Simulation summary

When Br1 Se1 V1 (P2_1/m, monoclinic) is calculated with HISS, the computed band-gap energy is 1.30 eV.